silicon substituted for carbon near the interface of SiO$_{2}$ with the (1-100) face of 4H-SiC, site in the amorphous SiO$_{2}$ film, 0.2 Å off interface 2, bonds to 1 oxygen and 3 silicon; HISS (remark: one site in one model; shallow levels aren't counted; its depth differs with its charge); stable charge state q at E$_{F}$ = E$_{V}$ (4H-SiC) 2 e; stable charge state for E$_{F}$ at the 4H-SiC conduction band minimum 0.00 e